single-layer AgBiP₂S₆ with the CuInP₂S₆ structure, up-polarized, optimized from a polar initial structure by r²SCAN (remark: not checked against measurements; it has no polar well) -> lattice constant 6.409 Å, thickness between its outer atomic planes 3.43 Å, electrostatic potential step (vacuum above minus below) 0.001 V
a bilayer of ZrSSe (S-Zr-Se from the bottom) on ZrSSe (Se-Zr-S from the bottom) sliding from AcB CbA to AcB AcB stacking, sites lettered from the bottom, anions in capitals by rev-vdW-DF2 (remark: not checked against measurements) -> lattice constant (fixed at the lone layer's) 3.713 Å
In₂SeTe (GaSe structure) bilayer, layers ordered Se-In-In-Te then Te-In-In-Se going up, under AbbA BccB → AbbA CaaC sliding, bottom-up stacking notation, uppercase anions by LDA (remark: not checked against measurements) -> lattice constant (fixed at the lone layer's) 4.097 Å, change in the electrostatic potential step (vacuum above minus below) 91.9 mV, switchable 2D polarization (half the magnitude of the change in the vertical dipole per area) 0.407 pC/m, sliding barrier 25.04 meV per unit cell, sliding barrier per area 1.723 meV/Å², peak interlayer shear stress 373 MPa
bilayer of GaSe-type GaInS2 (S-In-Ga-S from the bottom) on ZrS2 sliding from AbC AbbA to AbC BccB stacking, sites labeled bottom to top, uppercase for anions and lowercase for cations, strained to the same lattice parameter by LDA (remark: not checked against measurements) -> lattice constant 3.634 Å, change in the electrostatic potential step (vacuum above minus below) -23.5 mV, switchable 2D polarization (half the magnitude of the change in the vertical dipole per area) 0.104 pC/m, sliding barrier (out of AbC AbbA stacking) 24.01 meV per unit cell, sliding barrier per area (out of AbC AbbA stacking) 2.099 meV/Å², sliding barrier (out of AbC BccB stacking) 5.06 meV per unit cell
an α-In2Se3-type monolayer of AlGaSeTe2 (Te-Al-Se-Ga-Te from the bottom), relaxed from a polar start, fourfold metal below and sixfold above by GGA-PBEsol (remark: not checked against measurements; the polar form is unstable; another form is lower than the polar one) -> lattice constant 4.017 Å, thickness between its outer atomic planes 6.54 Å, height of the middle anion above the metals' mean 0.389 Å, out-of-plane 2D polarization (positive upward) -8.02 pC/m, electrostatic potential step (vacuum above minus below) -0.906 V
bilayer of boron phosphide on MoSSe (Se-Mo-S from the bottom) sliding from AbA Ba to AbA Cb stacking, sites labeled bottom to top, uppercase for anions and lowercase for cations, strained to the same lattice parameter by rev-vdW-DF2 (remark: not checked against measurements) -> lattice constant 3.218 Å, change in the electrostatic potential step (vacuum above minus below) 158.1 mV, switchable 2D polarization (half the magnitude of the change in the vertical dipole per area) 0.700 pC/m
MoSSe bilayer on the AbA BcB-to-AbA CaC sliding path, upper layer Se-Mo-S and lower layer S-Mo-Se (bottom to top), +2% in-plane biaxial strain, sites labeled bottom to top, uppercase for anions and lowercase for cations by r²SCAN+rVV10 (remark: not checked against measurements) -> lattice constant (fixed at the lone layer's with this strain) 3.300 Å, magnitude of the electrostatic potential step across a lone MoSSe layer on this lattice 0.723 V, change in the electrostatic potential step (vacuum above minus below) 85.3 mV, switchable 2D polarization (half the magnitude of the change in the vertical dipole per area) 0.378 pC/m, interlayer binding energy 20.64 meV/Å², sliding barrier 14.63 meV per unit cell
a parallel bilayer of MoSi2N4 sliding from AbBcBbA BcCaCcB to AbBcBbA CaAbAaC stacking, under a vertical pressure of 1 GPa, sites lettered from the bottom, anions in capitals by rev-vdW-DF2 (remark: not checked against measurements) -> lattice constant (fixed at the lone layer's) 2.903 Å, change in the electrostatic potential step (vacuum above minus below) -338.0 mV, switchable 2D polarization (half the magnitude of the change in the vertical dipole per area) 1.497 pC/m, peak interlayer shear stress 611 MPa, 2D elastic constant C11 of one layer 538.8 N/m, 2D elastic constant C12 of one layer 154.8 N/m
a bilayer of GaSe-type GaInS2 (S-In-Ga-S from the bottom) on PtSe2 sliding from AbC AbbA to AbC BccB stacking, sites lettered from the bottom, anions in capitals, strained to a common lattice by optB86b-vdW (remark: not checked against measurements) -> lattice constant 3.717 Å, change in the electrostatic potential step (vacuum above minus below) -73.2 mV, switchable 2D polarization (half the magnitude of the change in the vertical dipole per area) 0.324 pC/m
bilayer of GaSe-type GaInTe2 (Te-In-Ga-Te from the bottom) on GaSe-type GaInTe2 (Te-Ga-In-Te from the bottom) sliding from AbbA BaaB to AbbA CbbC stacking, bottom-up stacking notation, uppercase anions by rev-vdW-DF2 (remark: not checked against measurements) -> lattice constant (fixed at the lone layer's) 4.205 Å
a bilayer of GaSe-type Ga2SSe (Se-Ga-Ga-S from the bottom) on SnS2 sliding from AbC AbbA to AbC BccB stacking, sites lettered from the bottom, anions in capitals, strained to a common lattice by rev-vdW-DF2 (remark: not checked against measurements) -> lattice constant 3.685 Å, change in the electrostatic potential step (vacuum above minus below) 4.0 mV, switchable 2D polarization (half the magnitude of the change in the vertical dipole per area) 0.018 pC/m
AbbA BaaB AbbA BaaB-stacked 4-layer GaS, bottom-up stacking notation, uppercase anions by rev-vdW-DF2 (remark: not checked against measurements) -> lattice constant (fixed at the lone layer's) 3.600 Å, electrostatic potential step (vacuum above minus below) 0.0 mV, out-of-plane 2D polarization (positive upward) 0.000 pC/m